Computed values

At the rev-vdW-DF2 level, CHC(ads) → CH(ads) + C(ads) on mixed-terminated (Al/Co) CoAl(110) (remark: this method missed its lab check) shows a barrier height from the adsorbed reactant to the transition state of 1.55 eV.